DFT results

## ordered SrLaAgSe₂.₅S₀.₅ (#12)
DFT-LDA results
remark: doubtful: it includes the strain energy of another functional's geometry
mixing energy relative to SrLaAgSe₃ and SrLaAgS₃ in the C2/m structure: 7.966 meV/atom

## ordered SrLaAgSe₀.₅S₂.₅ (#8)
DFT-LDA results
remark: doubtful: it includes the strain energy of another functional's geometry
mixing energy relative to SrLaAgSe₃ and SrLaAgS₃ in the C2/m structure: 11.58 meV/atom